an extra Mo atom in amorphous SiOCN with 11% H, charge +2, Fermi level at mid-gap, mean over cells' lowest sites by DD-PBE0 on r²SCAN geometries (remark: not checked against measurements; the glass is a bond-switching model; the glass settled further in some cells; this method may prefer other sites) -> solution energy (against a free Mo atom) -0.65 eV
amorphous indium gallium oxide with an atomic In:Ga ratio of 1:1, In atom (neighbours O at 2.14, 2.16, 2.22, 2.22 and 2.32 Å; H at 1.87 Å; nearest metal In at 3.17 Å; 1.87 Å from the defect) at interstitial H (charge -1; as H on metal; nearest metals In at 1.9 Å, In at 2.3 Å, In at 2.7 Å, In at 3.2 Å and Ga at 3.4 Å) by r2SCAN (remark: such values missed their lab check, which had only other elements; a learned potential made the glass; usually not the lowest form at this charge) -> quadrupole coupling C_Q of ¹¹⁵In -179 MHz, field-gradient asymmetry η 0.12